Calculated properties

Within DFT (PBEsol), Na3LiNb4O12 (space group R3) is found to have a me* of 1.02 mₑ.

Al2InGaO6 (space group R3) was studied in DFT (PBEsol), where its me* equals 0.31 mₑ.

A sheet of 2H-SnS2 (space group P-3m1) (2 layers) was studied in DFT-LDA, where its me* equals 0.37 mₑ.

Within rVV10, PtSe2O5 (space group C2/c) is found to have a me* of 1.64 mₑ.

potassium lutetium tetrafluoride (space group R-3m) was studied in DFT (PBEsol), where its me* equals 0.53 mₑ.

selenium disulfide (space group C2) was studied in PBE+D3(BJ), where its me* equals 0.32 mₑ.

Within DFT (PBE), BaSrCaMoO6 (space group F-43m) (remark: doubtful) is found to have a me* of 0.88 mₑ.

Be4TeSe3 (space group P-43m) was studied in GLLB-SC, where its me* equals 0.33 mₑ.

Ge4SOSeTe (space group Pm) was studied in DFT (PBE), where its me* equals 0.40 mₑ.

ScInGa2O6 (space group R3) was studied in DFT (PBEsol), where its me* equals 0.29 mₑ.

HfSnSiGeO8 (space group Cmm2) was studied in DFT (PBE), where its me* equals 0.31 mₑ.

A two-dimensional (2D) nanosheet of indium monotelluride (space group P-6m2) (1 layer) was studied in DFT-LDA, where its me* equals 0.14 mₑ.

Within DFT (r2SCAN), Na3S2O (space group P3) is found to have a me* of 0.34 mₑ.

Within DFT (PBE), OsRuFe6C8 (space group R3) (remark: doubtful: the gap is so narrow that the bands may be inverted) is found to have a me* of 1.25 mₑ.

Within PBE+D3(BJ), a two-dimensional (2D) nanosheet of t-barium tetrafluorostannate (2 layers) is found to have a me* of 0.46 mₑ.

Within PBE+D3(BJ), In3Ga3AsP5 (space group Cm) is found to have a me* of 0.06 mₑ.